Pt(111)/wz-Al0.67Sc0.33N(0001)/Pt(111) heterostructure under short-circuit conditions, 8 cation planes thick, ordered alloy with zigzag chains of the rarer cation, fcc Pt strained to fit the film, abrupt single-domain model, with Sc in place of all the outermost cations at its top interface
functional: PBEsol on r2SCAN+rVV10 geometries
remark: not checked against measurements
areal energy difference ΔE/A (polarised up minus polarised down): -0.59 J m⁻²